First-principles data

Within r2SCAN meta-GGA, Hf6CoGa2 [P-62m] is found to have a density of 12.28 g/cc, a ΔE vs. competing phases of 11 meV atom⁻¹, an atomization energy per atom of 5.79 eV/atom and an electronic DOS g(E_F) of 1.08 per eV per atom.

SrZrN₂ [R3̄m, no. 166] was studied in r2SCAN meta-GGA, where its density equals 5.89 g/cc, its ΔE vs. competing phases equals -85 meV atom⁻¹ and its atomization energy per atom equals 5.83 eV/atom.

Within r²SCAN+rVV10, SrZrGe₂O₇ [C2, no. 5] is found to have a density of 4.78 g/cc, a ΔE vs. competing phases of 28 meV atom⁻¹ and an atomization energy per atom of 5.98 eV/atom.

SrNi2Si2N [I4/mmm] was studied in r2SCAN meta-GGA, where its density equals 5.27 g/cc, its ΔE vs. competing phases equals 25 meV atom⁻¹, its atomization energy per atom equals 5.03 eV/atom and its electronic DOS g(E_F) equals 0.32 per eV per atom.

Ag₁₆Hg₇FeSn₈Se₃₂ [Cm, no. 8] was studied in r²SCAN+rVV10, where its density equals 6.32 g/cc, its ΔE vs. competing phases equals 19 meV atom⁻¹ and its atomization energy per atom equals 3.00 eV/atom.

Within r²SCAN+rVV10, WC-type HfS is found to have a density of 10.30 g/cc, an atomization energy per atom of 6.62 eV/atom and an electronic DOS g(E_F) of 0.056 per eV per atom.

Within r²SCAN+rVV10, CaSeO3 [P21/c] is found to have a density of 4.00 g/cc, a ΔE vs. competing phases of -88 meV atom⁻¹ and an atomization energy per atom of 4.77 eV/atom.

Within r2SCAN meta-GGA, Pd₃Ge [I4/mcm, no. 140] is found to have a density of 10.91 g/cc, a ΔE vs. competing phases of 21 meV atom⁻¹, an atomization energy per atom of 4.46 eV/atom and an electronic DOS g(E_F) of 0.15 per eV per atom.

Within r2SCAN meta-GGA, MgTaN2 [R-3m] is found to have a density of 9.34 g/cc, a ΔE vs. competing phases of 95 meV atom⁻¹, an atomization energy per atom of 6.08 eV/atom and an electronic DOS g(E_F) of 0.25 per eV per atom.

Sr₃LaMg₄ [P4/mmm, no. 123] was studied in r2SCAN meta-GGA, where its density equals 2.91 g/cc, its ΔE vs. competing phases equals 39 meV atom⁻¹, its atomization energy per atom equals 2.08 eV/atom and its electronic DOS g(E_F) equals 0.85 per eV per atom.

Within r²SCAN+rVV10, Tl₂Cu₂SnS₄ [Ibam, no. 72] is found to have a density of 6.44 g/cc, a ΔE vs. competing phases of 31 meV atom⁻¹ and an atomization energy per atom of 3.59 eV/atom.

Within r2SCAN meta-GGA, Nb₂Te [P4/nmm, no. 129] is found to have a density of 7.80 g/cc, a ΔE vs. competing phases of 6 meV atom⁻¹, an atomization energy per atom of 5.38 eV/atom and an electronic DOS g(E_F) of 0.77 per eV per atom.